| Formula | System | Functional | Remark | Result |
|---|---|---|---|---|
| bare Cu(111) surface | reaction [C6H6N]* + Ru(EtCp)2 → EtCp* + [C6H6N]Ru(EtCp) (Ru(EtCp)2 = bis(ethylcyclopentadienyl)ruthenium) at a full inhibitor layer of aniline (bound by aniline → C6H6N* + ½ H2; 5.4 per nm²), less one molecule per cell,, cell footprint 1.48 nm², gas pressure set to 10 Pa | transition-state theory on optB88-vdW//r2SCAN+rVV10 | not checked against measurements; a higher saddle may lie on the way; a surface atom is drawn up, over an unknown barrier; an inhibitor lifts off the surface, over an unknown barrier; from a constrained structure, not a true saddle; the products lie above the transition state; with estimated vibrations | log10(net TOF / s⁻¹) at 150 °C, without competing reactions -39.5; log10(net TOF / s⁻¹) at 250 °C, without competing reactions -31.4; log10(net TOF / s⁻¹) at 350 °C, without competing reactions -25.9 |
| clean TiN(100) surface | reaction [C6H9]* + RuO4 → [C6H9]O2RuO2* at a full inhibitor layer of 1-hexyne (bound by BuCCH → C6H9* + ½ H2; 5.6 per nm²), cell footprint 1.78 nm², gas pressure set to 10 Pa | transition-state theory on rev-vdW-DF2//r2SCAN+rVV10 | not checked against measurements; from a constrained structure, not a true saddle; its electronic state is in doubt; other bonds change too; the adsorbed precursor is ionized, so this holds only at about one per cell; the rate leaves out the wait in a deeper state, so may be far too fast; the top may be a constrained point on the way into the layer; with estimated vibrations | log10(net TOF / s⁻¹) at 150 °C, without competing reactions 3.1; log10(net TOF / s⁻¹) at 250 °C, without competing reactions 2.7; log10(net TOF / s⁻¹) at 350 °C, without competing reactions 2.4 |
| Mo native oxide, modeled as a-MoO$_{3}$ with 4.1 OH/nm² | reaction O-H* + Hf(NMe2)4 → O-Hf(NMe2)3* + HNMe2 (Hf(NMe2)4 = tetrakis(dimethylamido)hafnium) at a full inhibitor layer of 3-hexyne (bound by hexyne + H* → C6H11*; 2.7 per nm²), less one molecule per cell,, cell footprint 1.46 nm², gas pressure set to 10 Pa | transition-state theory on r2SCAN+rVV10 | not checked against measurements; a surface atom is drawn up, over an unknown barrier; from a constrained structure, not a true saddle; one patch of a glass that a learned potential made; with estimated vibrations | log10(net TOF / s⁻¹) at 150 °C, without competing reactions 4.1; log10(net TOF / s⁻¹) at 250 °C, without competing reactions 4.1; log10(net TOF / s⁻¹) at 350 °C, without competing reactions 4.0 |
| bare W(110) surface | reaction [C4H9S]* + HfCp(NMe2)3 → NMe2* + [C4H9S]Hf(C5H5)(NMe2)2 (HfCp(NMe2)3 = (cyclopentadienyl)tris(dimethylamido)hafnium) at a full inhibitor layer of butanethiol (bound by BuSH → C4H9S* + ½ H2; 6.1 per nm²), cell footprint 1.48 nm², gas pressure set to 10 Pa | transition-state theory on optB88-vdW//r2SCAN+rVV10 | not checked against measurements; an inhibitor lifts off the surface, over an unknown barrier; from a constrained structure, not a true saddle; the final products' energy is unknown; with estimated vibrations | log10(net TOF / s⁻¹) at 150 °C, without competing reactions -99.8; log10(net TOF / s⁻¹) at 250 °C, without competing reactions -82.1; log10(net TOF / s⁻¹) at 350 °C, without competing reactions -70.1 |
| amorphous SiO2 with 4.1 OH per nm² | reaction [C2F3O2]* + HfCp(NMe2)3 → NMe2* + [C2F3O2]Hf(C5H5)(NMe2)2 (HfCp(NMe2)3 = (cyclopentadienyl)tris(dimethylamido)hafnium) at a full inhibitor layer of CF3COOH (bound by CF3COOH + OH* → C2O2F3* + H2O; 3.4 per nm²), less one molecule per cell,, 1.45 nm² cell, gas at 10 Pa | transition-state theory on ωB97M-V//r2SCAN+rVV10 | not checked against measurements; one patch of a glass that a learned potential made; the slab has a lower form; with estimated vibrations | log10(net TOF / s⁻¹) at 150 °C, without competing reactions -10.9; log10(net TOF / s⁻¹) at 250 °C, without competing reactions -9.5; log10(net TOF / s⁻¹) at 350 °C, without competing reactions -8.6 |
| OH-terminated amorphous HfO$_{2}$ (6.7 OH nm⁻²) | reaction O-H* + Hf(NMe2)4 → O-Hf(NMe2)3* + HNMe2 (Hf(NMe2)4 = tetrakis(dimethylamido)hafnium) at a full inhibitor layer of butyl(dimethylamino)dimethylsilane (bound by SiMe2(nBu)(NMe2) + H* → SiC6H15* + C2H7N; 2.5 per nm²), cell footprint 1.19 nm², gas pressure set to 10 Pa | transition-state theory on rev-vdW-DF2//r2SCAN+rVV10 | not checked against measurements; a surface atom is drawn up, over an unknown barrier; an unconfirmed saddle; one patch of a glass that a learned potential made; the separated products may be too high; with estimated vibrations | log10(net TOF / s⁻¹) at 150 °C, without competing reactions -32.4; log10(net TOF / s⁻¹) at 250 °C, without competing reactions -27.2; log10(net TOF / s⁻¹) at 350 °C, without competing reactions -23.7 |
| bare Mo(110) surface | reaction MoCl5 → MoCl4* + Cl* at a full inhibitor layer of octylphosphonic acid (bound by OctPO3H2 → PC8H18O3* + ½ H2; 5.9 per nm²), cell footprint 1.54 nm², gas pressure set to 10 Pa | transition-state theory on rev-vdW-DF2//r2SCAN+rVV10 | not checked against measurements; from a constrained structure, not a true saddle; the adsorbed precursor is ionized, so this holds only at about one per cell; the final products' energy is unknown; with estimated vibrations | log10(net TOF / s⁻¹) at 250 °C, without competing reactions -72.9; log10(net TOF / s⁻¹) at 400 °C, without competing reactions -56.9; log10(net TOF / s⁻¹) at 550 °C, without competing reactions -46.7 |
| bare Ru(0001) | reaction Ru(tmm)(CO)3 → Ru(tmm)(CO)2* + CO* (Ru(tmm)(CO)3 = tricarbonyl(trimethylenemethane)ruthenium) at a full inhibitor layer of CF3C2H4SH (bound by CF3C2H4SH → C3H4SF3* + ½ H2; 5.7 per nm²), 1.57 nm² cell, gas at 10 Pa | transition-state theory on r2SCAN+rVV10 | not checked against measurements; from a constrained structure, not a true saddle; the final products' energy is unknown; the inhibitors move aside, over an unknown barrier; with estimated vibrations | log10(net TOF / s⁻¹) at 150 °C, without competing reactions -65.3; log10(net TOF / s⁻¹) at 250 °C, without competing reactions -53.1; log10(net TOF / s⁻¹) at 350 °C, without competing reactions -44.7 |
| hydroxylated wz-ZnO(0001) slab with a bridging OH surface density of 5.6 nm⁻² | reaction O-H* + HfCl4 → O-HfCl3* + HCl at a full inhibitor layer of (dimethylamino)trimethylsilane (bound by SiMe3(NMe2) + H* → SiC3H9* + C2H7N; 2.8 per nm²), cell footprint 1.44 nm², gas pressure set to 10 Pa | transition-state theory on optB88-vdW//r2SCAN+rVV10 | not checked against measurements; a surface atom is drawn up, over an unknown barrier; from a constrained structure, not a true saddle; other bonds change too; the polar slab has an unscreened field; the top may be a constrained point on the way into the layer; with estimated vibrations | log10(net TOF / s⁻¹) at 150 °C, without competing reactions -5.0; log10(net TOF / s⁻¹) at 250 °C, without competing reactions -4.2; log10(net TOF / s⁻¹) at 350 °C, without competing reactions -3.6 |
| OH-terminated amorphous Ta$_{2}$O$_{5}$ (4.7 OH nm⁻²) | reaction MoCl5 → MoCl4* + Cl* at a full inhibitor layer of trimethoxy(propyl)silane (bound by Si(nPr)(OMe)3 + H* → SiC5H13O2* + CH4O; 1.6 per nm²), less one molecule per cell,, cell footprint 1.27 nm², gas pressure set to 10 Pa | transition-state theory on HSE06-D3(BJ)//r2SCAN+rVV10 | not checked against measurements; from a constrained structure, not a true saddle; in the adsorbed product the ligand only bridges to the surface; no saddle was found; one patch of a glass that a learned potential made; the product can fall back, so it assumes a further step that takes 1 s; the slab has a lower form; with estimated vibrations | log10(net TOF / s⁻¹) at 250 °C, without competing reactions -1.4; log10(net TOF / s⁻¹) at 400 °C, without competing reactions -3.1; log10(net TOF / s⁻¹) at 550 °C, without competing reactions -5.0 |
| Si(110), with one H on each top Si atom | reaction Si-H* + RuCp2 → Si-Ru(C5H5)* + CpH (RuCp2 = bis(cyclopentadienyl)ruthenium), 1.25 nm² cell, gas at 10 Pa | transition-state theory on r2SCAN+rVV10 | this method missed its lab check on sticking probabilities; other bonds change too | log10(net TOF / s⁻¹) at 150 °C, without competing reactions -22.5; log10(net TOF / s⁻¹) at 250 °C, without competing reactions -18.0; log10(net TOF / s⁻¹) at 350 °C, without competing reactions -14.9; log10(net TOF / s⁻¹) at 450 °C, without competing reactions -12.7 |
| OH-terminated amorphous Al$_{2}$O$_{3}$ (7.2 OH nm⁻²) | reaction [C6H6N]* + GaCl3 → Cl* + [C6H6N]GaCl2 at a full inhibitor layer of aniline (bound by aniline + OH* → C6H6N* + H2O; 4.5 per nm²), less one molecule per cell,, cell footprint 1.11 nm², gas pressure set to 10 Pa | transition-state theory on rev-vdW-DF2//r2SCAN+rVV10 | not checked against measurements; from a constrained structure, not a true saddle; one patch of a glass that a learned potential made; the slab has a lower form; with estimated vibrations | log10(net TOF / s⁻¹) at 150 °C, without competing reactions 1.0; log10(net TOF / s⁻¹) at 250 °C, without competing reactions 0.5; log10(net TOF / s⁻¹) at 350 °C, without competing reactions 0.2 |
| β-Si3N4(0001) with 6.0 OH and 6.0 NH per nm², carrying the product of O-H* + Ru(EtCp)(dmpd) → O-Ru(EtCp)* + Hdmpd | reaction Ru(EtCp)* + H2 → RuH* + EtCpH, cell footprint 1.50 nm², gas pressure set to 10 Pa | transition-state theory on optB88-vdW//r2SCAN+rVV10 | not checked against measurements; a lower path may exist; a structure isn't fully relaxed; includes a rearrangement of the surface; the product can fall back, so it assumes a further step that takes 1 s; the reference surface relaxed to a lower form; the slab has a lower form; with estimated vibrations | log10(net TOF / s⁻¹) at 150 °C, without competing reactions -14.5; log10(net TOF / s⁻¹) at 250 °C, without competing reactions -13.9; log10(net TOF / s⁻¹) at 350 °C, without competing reactions -13.6; log10(net TOF / s⁻¹) at 450 °C, without competing reactions -13.3 |